Calculated properties

CaPt2AuO6 [C2/m], F substituting for O (3-fold site), 1 in 18; mBEEF; density of states within about 0.4 eV of the Fermi level: 0.264 states/eV per atom
ScZr3Pd12 [P4/mmm], In substituting for Pd (site 4 of 5), 1 in 24; optPBE-vdW; density of states within about 0.4 eV of the Fermi level: 0.504 states/eV per atom
Ba2CuO3 [Immm], Bi substituting for Cu, 20% Bi; SOGGA (remark: doubtful: the cells may differ in a second way, such as a distortion that only some of them made, so their differences needn't come from the stated change); density of states within about 0.4 eV of the Fermi level: 0.196 states/eV per atom
Co3NiCu4 [Amm2], neutral Cu vacancy (next to 4 Co, 6 Cu and 2 Ni), 32-atom cell; r²SCAN; density of states within about 0.4 eV of the Fermi level: 0.720 states/eV per atom; spin polarisation near the Fermi level: -61.77 %; net spin moment of the cell: 25.2 μB; largest spin moment on one atom: 2.006 μB
La5Si2Sb [Fmmm]; r²SCAN (remark: doubtful: the cells may differ in a second way, such as a distortion that only some of them made, so their differences needn't come from the stated change); density of states within about 0.4 eV of the Fermi level: 1.121 states/eV per atom
TiMo2S6 [Cm], Sb substituting for Mo (site 2 of 2), 1 in 6; r²SCAN; density of states within about 0.4 eV of the Fermi level: 0.317 states/eV per atom
V3P [Pm-3n], As substituting for P, 1 in 8; HSE06; density of states within about 0.4 eV of the Fermi level: 0.388 states/eV per atom
Sc8AgGa2 [C2/m], neutral Ga vacancy, 33-atom cell; r²SCAN; density of states within about 0.4 eV of the Fermi level: 1.118 states/eV per atom